cubic AgSbSn (F-43m)
functional: PET-OMAD-S (machine-learned potential)
lowest zone-center optical phonon frequency (negative if imaginary): 72.42 cm⁻¹

Se<sub>3</sub>Sn<sub>4</sub>Te, two-dimensional crystal
functional: DFT-HSE06
remark: doubtful: it includes the strain energy of another functional's geometry
ΔH<sub>f</sub>: -0.3 eV atom⁻¹

orthorhombic Ge<sub>3</sub>Y (Cmcm), external pressure of 4 GPa
functional: DFT-r2SCAN
maximum first-shell bond length around yttrium: 3.201 Å
volume change: -4.419 %

B2 VRu (Pm-3m)
functional: HSE12
density of electronic states g(E) within roughly 0.2 eV on either side of the Fermi level: 1.052 states/eV per atom
⟨v<sub>F</sub>⟩: 4.432 10⁵ m/s
C<sub>11</sub>: 325.0 GPa
C<sub>12</sub>: 276.9 GPa
C<sub>44</sub>: -3.77 GPa

WHfSi3C5 (P3m1)
functional: DFT-HSE06
remark: doubtful: it includes the strain energy of another functional's geometry
ΔH<sub>f</sub>: 0.1 eV atom⁻¹

trigonal AgAu<sub>3</sub>In<sub>2</sub>Sn<sub>3</sub> (P3m1), +4.5% [11-20]/[0001] shear strain
functional: DFT-r2SCAN
calculated band-gap energy: 0.0 eV

SrAl2P2 (P63/mmc)
functional: DFT-r2SCAN
optical absorption threshold at 10 per micron: 2.116 eV
optical reflectivity at a wavelength of 589 nm: 33.61 %
refractive index at 589 nm: 3.697
extinction coefficient κ (λ = 589 nm): 0.461
refractive index at 193 nm: 1.219
extinction coefficient κ (λ = 193 nm): 2.486

orthorhombic C<sub>2</sub>Ge<sub>3</sub>Si<sub>3</sub> (Pmm2), -3.6% [001] uniaxial strain
functional: TASK
optical absorption threshold at 10 per micron: 2.521 eV
optical reflectivity at a wavelength of 589 nm: 31.47 %
refractive index at 589 nm: 3.534
extinction coefficient κ (λ = 589 nm): 0.262
refractive index at 193 nm: 2.236
extinction coefficient κ (λ = 193 nm): 3.452